Computed values

formula	symmetry	system	method	remark	base-10 logarithm of the solid solubility of iodine at 100 °C in atoms per matrix atom	base-10 logarithm of the solid solubility of iodine at 400 °C in atoms per matrix atom	base-10 logarithm of the solid solubility of iodine at 800 °C in atoms per matrix atom
titanium carbide	Fm-3m	I<sub>i</sub>, I takes a site of C and pushes that atom out, under 1 bar of I2, if no compound forms	PBEsol on rescaled r2SCAN geometries	not checked against measurements; the small cell strains the interstitial, raising its energy	-126.2	-71.9	-46.7
hafnium nitride	Fm-3m	I<sub>i</sub>, I takes a site of N and pushes that atom out, under 1 bar of I2, if no compound forms	PBEsol on rescaled r2SCAN geometries	not checked against measurements; the lowest interstitial has a host atom off its site, which may take a high barrier to reach; the small cell strains the interstitial, raising its energy	-192.9	-108.9	-69.9
platinum	Fm-3m	bound vacancy–iodine pair, vacancies in equilibrium, under 1 bar each of HI and H2, if no compound forms	RPBE on rescaled r2SCAN geometries	not checked against measurements; run without spin, though r2SCAN would give the crystal moments	-39.5	-23.8	-16.5
cobalt monosilicide	P2<sub>1</sub>3	I<sub>i</sub>, I takes a site of Si and pushes that atom out, under 1 bar of I2, if no compound forms	RPBE on rescaled r2SCAN geometries	not checked against measurements; the small cell strains the interstitial, raising its energy	-155.7	-88.5	-57.3